Si0.375Ge0.625/Si0.125Ge0.875 on Ge(001); HSE06 + spin-orbit coupling; electron barrier from Si0.375Ge0.625 into Si0.125Ge0.875: 0.234 eV; hole barrier from Si0.375Ge0.625 into Si0.125Ge0.875: -0.142 eV; theoretical energy gap of Si0.375Ge0.625: 0.719 eV; theoretical energy gap of Si0.125Ge0.875: 0.811 eV